Simulation summary

* orthorhombic RuNiCu2Al4 (Amm2, no. 38): PBEsol DOS within ~0.4 eV of EF 0.318 states/eV per atom
* triclinic In5GaN4As2 (P1, no. 1): PBEsol DOS within ~0.4 eV of EF 0.079 states/eV per atom
* cubic Pb2TiNbO6 (Fm-3m, no. 225), Bi-on-Pb substitution (Bi_Pb), 1/8 substitution: HISS DOS within ~0.4 eV of EF 0.310 states/eV per atom
* Sr2NiCuAs2 (P-6m2): r2SCAN+SOC (remark: doubtful) DOS within ~0.4 eV of EF 0.374 states/eV per atom
* tetragonal HfZrMoZn (P4mm, no. 99), Nb-on-Zr substitution (Nb_Zr), 1/8 substitution: r2SCAN+SOC DOS within ~0.4 eV of EF 0.803 states/eV per atom
* La2Ni2GeSi (P4mm), In substituting for Si, 1 in 4: r2SCAN DOS within ~0.4 eV of EF 0.736 states/eV per atom
* hexagonal Ca5Ir3S9O3 (P-62m, no. 189): PBEsol DOS within ~0.4 eV of EF 0.525 states/eV per atom, spin polarization near the Fermi level 1.38 %, elastic modulus C11 51.40 GPa, elastic modulus C12 60.83 GPa, elastic modulus C13 38.13 GPa, elastic modulus C33 187.2 GPa
* β-Nb2C, B-on-C substitution (B_C) (site 1 of 2), x_B = 4.17%: vdW-DF3-opt2 DOS within ~0.4 eV of EF 0.519 states/eV per atom
* W3Cr2N5 (P-6m2), Ti substituting for W (site 2 of 2), 1 in 12: HSE06 (remark: doubtful: the cells may differ in a second way, such as a distortion that only some of them made, so their differences needn't come from the stated change) DOS within ~0.4 eV of EF 0.406 states/eV per atom
* monoclinic LaRhSi2 (C2/c, no. 15): r2SCAN DOS within ~0.4 eV of EF 0.506 states/eV per atom
* triclinic YRuAl11 (P-1, no. 2), neutral Y antisite on the Al site (Y_Al) (next to 10 Al), 26-atom supercell: HISS DOS within ~0.4 eV of EF 0.336 states/eV per atom
* orthorhombic AgCuIn4 (Cccm, no. 66), neutral In vacancy defect (v_In) (site 2 of 2), 36-atom supercell: r2SCAN+SOC DOS within ~0.4 eV of EF 0.339 states/eV per atom